formula	system	functional	result
transition state for the gas-phase ligand-exchange reaction W(CH₃)₆ + SiH₂Cl₂ → W(CH₃)₅Cl + SiH₂ClCH₃	singlet pathway	ωB97X-D3(BJ)	breaking tungsten–carbon bond distance 2.58 Å; Mayer bond order of the breaking W–C bond 0.43; breaking silicon–chlorine bond distance 2.17 Å; Mayer bond order of the breaking Si–Cl bond 0.78; W-Cl distance (forming bond) 2.60 Å; MBO(W···Cl) for the bond being formed 0.52
ligand redistribution WO(CH₃)₃F(g) + Al(CH₃)₃(g) → WO(CH₃)₄(g) + Al(CH₃)₂F(g)	-	ωB97X-D3(BJ)	length of the newly formed W–C bond in the first product 2.15 Å; Mayer bond order between the newly bonded W and C atoms in the first product 1.01; first product's Hirshfeld charge on tungsten 0.75 e; r(Al–F) for the bond formed in the second product 1.67 Å; BO_Mayer(Al–F) of the new bond in product 2 1.06; Hirshfeld charge on Al in the second product 0.65 e